DFT results

Task: estimate the r²SCAN-L result for Ni₂MnFe in No. 51 (superlattice with 2/2 periodicity) (remark: not the ground state).
Answer: mean density of states in a window of roughly ±0.4 eV centred on E_F 0.977 states/eV per atom, DOS spin polarization near E_F 13.79 % and highest spin moment of any atom 2.559 Bohr magnetons

Task: estimate the HSE12 result for TaTeSe₃ in No. 40.
Answer: mean density of states in a window of roughly ±0.4 eV centred on E_F 0.223 states/eV per atom

Task: estimate the rMS-RPBEl result for Sc2AgCu in Cmcm.
Answer: mean density of states in a window of roughly ±0.4 eV centred on E_F 0.749 states/eV per atom

Q: What does LDA give for hcp Cu in P63/mmc?
A: The mean density of states in a window of roughly ±0.4 eV centred on E_F is 0.306 states/eV per atom.

Task: estimate the TPSS result for Cr3Si-type Ta₃Pt.
Answer: mean density of states in a window of roughly ±0.4 eV centred on E_F 0.991 states/eV per atom

Task: estimate the vdW-DF-C09 result for AuAg in R-3m.
Answer: mean density of states in a window of roughly ±0.4 eV centred on E_F 0.266 states/eV per atom

Q: What does HSE12s give for TaNbS₄ in No. 164 (superlattice with 1/1 periodicity)?
A: The mean density of states in a window of roughly ±0.4 eV centred on E_F is 0.431 states/eV per atom.

Q: What does GAM give for CrNi₃ in No. 123?
A: The mean density of states in a window of roughly ±0.4 eV centred on E_F is 1.675 states/eV per atom.

Q: What does r2SCAN give for Mg₂Pd₃Au₃ in No. 25 (superlattice with 1/1 periodicity)?
A: The mean density of states in a window of roughly ±0.4 eV centred on E_F is 0.331 states/eV per atom.

Q: What does BEEF-vdW give for InAu₂Bi in No. 38?
A: The mean density of states in a window of roughly ±0.4 eV centred on E_F is 0.418 states/eV per atom.

Q: What does r2SCAN give for YLu in No. 164 (superlattice with 2/2 periodicity)?
A: The mean density of states in a window of roughly ±0.4 eV centred on E_F is 1.543 states/eV per atom.

Task: estimate the PBEsol result for MgCdTe₂ in No. 47 (superlattice with 3/3 periodicity).
Answer: mean density of states in a window of roughly ±0.4 eV centred on E_F 0.342 states/eV per atom